- monoclinic HfO2 in P21/c, Sn on Hf's site next to a vacancy of O, on the O site with 3 Hf neighbours at a mean 2.08 Å, net spin 0 μB at charge +2 and 1 μB at charge +1, in a metastable form at charge +2: DFT-HSE06 (remark: one charge is never the lowest (negative U); such values missed their lab check) PL band width W(0 K) for electron capture by the +2 state 0.53 eV